{"formula": "ZrTiS6 (zirconium titanium sulfide)", "case": "2D sheet", "xc": "PET-OMat-S (machine-learned potential)", "mean in-plane Young's modulus of the sheet [N/m]": 81.18, "energy of mixing from TiS3 and ZrS3 as such sheets [meV/atom]": 18.25}
{"formula": "AlGa3TeSeS2", "case": "sheet", "xc": "DFT (PBEsol)", "mean in-plane Young's modulus of the sheet [N/m]": 70.47, "energy of mixing from Ga4TeSeS2 and Al4TeSeS2 as such sheets [meV/atom]": -25.18}